Computed values

[r2SCAN+rVV10] VCoGa2 in Fm-3m: maximum on-site magnetic moment = 2.01 μ_B, Js = 0.63 T, unsigned degree of spin polarisation at EF = 11 %, E(lowest non-FM order) − E(FM) = 123 meV per magnetic atom
[HSE06 hybrid DFT] Cs2PtSe2 in Immm: calculated smallest valence-to-conduction band separation at the same k-point = 2.52 eV, calculated fundamental gap including spin–orbit effects = 2.03 eV
[r2SCAN meta-GGA] V2Mo2O11 in Pmmn: formation energy from the elements = -2.2 eV atom⁻¹
[r2SCAN+rVV10] Y8SiTe7Br2 in P-1: average volume per atom = 30 Å3/atom
[r2SCAN meta-GGA] Ni3Ga3Al in I41/acd, (101) surface: Ead (intact H2, r2SCAN) = -0.34 eV
[r2SCAN meta-GGA] FeB-type hafnium monosilicide (0 0 1) surface: surface formation energy = 2.0 J/m^2
[r2SCAN+rVV10] Zr8TiNbZn2Sb4 in P42/mcm: maximum on-site magnetic moment = 0.55 μ_B, Js = 0.01 T, unsigned degree of spin polarisation at EF = 5 %, E(lowest non-FM order) − E(FM) = 15 meV per magnetic atom
[derived from HSE06, and from the study of a defect (r2SCAN, against HSE06's band edges, with one trapped carrier's self-interaction removed)] NaB3CN2 in Cmcm, boron-site beryllium: energy separation between the dopant's acceptor level and the closer band edge = 0.43 eV
[HSEsol] Cs12Ag6Bi5AuCl36 in C2/m: formation energy from the elements = -1.4 eV atom⁻¹
[r2SCAN+rVV10] GaAl3P4 in Pmn21: calculated energy band gap = 1.9 eV
[r2SCAN+rVV10] ordered Sn0.125Si0.875 in Cmcm: G-modulus = 50 GPa, Young's modulus E = 127 GPa
[HSE06 hybrid DFT] alpha-BaCu2S2: calculated smallest valence-to-conduction band separation at the same k-point = 2.07 eV, calculated fundamental gap including spin–orbit effects = 2.07 eV [expt.: band gap = 2.3 eV (α)]
[G₀W₀@HSE06 with spin-orbit coupling] cesium hexafluorovanadate(V) in R-3, start: HSE06: calculated energy band gap = 7.2 eV
[HSE06 hybrid DFT] K2SiP2 in Ibam: average volume per atom = 27 Å3/atom
[HSE06 hybrid DFT] Hf2TiO6 in P212121: magnetization M = 0.0 μB per atom
[r2SCAN meta-GGA] Nb6Ni16Ge3As4 (0 0 1) surface in I4/mmm, no spin: surface formation energy = 1.7 J/m^2
[r2SCAN meta-GGA] Zn16In2O19 in Immm: ρ_calc = 6.11 g/cm³, energy above the convex hull of competing phases = 77 meV/atom, atomization energy per atom = 3.81 eV atom⁻¹
[r2SCAN meta-GGA] MgZrRu2 in Fm-3m: formation energy from the elements = -0.3 eV atom⁻¹
[r2SCAN meta-GGA] RhPt2P6 in Pbca, slab: large: Ead of S using r²SCAN = -0.54 eV
[rev-vdW-DF2] Y3C4I2 in C2/m: magnetization M = 0.0 μB per atom
[DFT (PBEsol)] ScTi4N4 in C2/m: magnetization M = 0.0 μB per atom
[r2SCAN meta-GGA] Pd9Zn9Si2 in P21/c, element: Si: surface energy of the most stable facet and termination = 0.44 J/m^2, work function of the most stable termination of the lowest-energy surface = 4.09 eV, plan-view Si share of the lowest-surface-energy plane = 88 %
[r2SCAN meta-GGA] Y3Al in Cmcm: maximum on-site magnetic moment = 0.41 μ_B, Js = 0.00 T, unsigned degree of spin polarisation at EF = 0.00 %, E(lowest non-FM order) − E(FM) = -92 meV per magnetic atom
[r2SCAN meta-GGA] ZnBeO2 in Pmc21: formation energy from the elements = -2.2 eV atom⁻¹
[r2SCAN meta-GGA] Ti4Ru3 (4-3-11) surface in R-3: surface formation energy = 2.7 J/m^2
[r2SCAN+rVV10] Sr12Ca4BiAs3Te10 in R3m: formation energy from the elements = -1.8 eV atom⁻¹
[r2SCAN meta-GGA] Ti8N7 in Fm-3m: G-modulus = 151 GPa, Young's modulus E = 381 GPa
[r2SCAN meta-GGA] LaNiZn (1 0 1) surface in Pnma (remark: on (101), next to La and Ni): r2SCAN E_act for N2_ads dissociation = 0.61 eV, transition-state (TS) energy for N2 splitting at the r2SCAN level = -0.55 eV, dissociative chemisorption energy of N2 with fragments on neighbouring sites at the r²SCAN level = -1.94 eV
[r2SCAN+rVV10, against HSE06's band edges] Ag2HgSnSe3S in Cm, hydrogen interstitial: formation energy of interstitial H⁺ with the Fermi level at the valence band maximum = 0.47 eV
[r2SCAN meta-GGA] BaSc5Ru4 in P4/nmm: formation energy from the elements = -0.5 eV atom⁻¹
[r2SCAN meta-GGA] Ca14Ti13H2O39 in Pm, neutral Ti vacancy, Ti-rich: formation energy E_f = 2.8 eV
[r2SCAN meta-GGA] CaAg2O4 in C2/c: ρ_calc = 4.97 g/cm³, energy above the convex hull of competing phases = 135 meV/atom, atomization energy per atom = 3.72 eV atom⁻¹